compound & symmetry & case & method & remark & result \\
\hline
Ti$_2$Te$_3$S & - & isolated sheet, strained -3% along both in-plane axes & WC & doubtful & WF 4.91 eV \\
CdMnTe2 & Cm & -1.5% uniaxial strain along [100] & GGA-PBE & - & cell volume per atom 33.7 Å³ per atom \\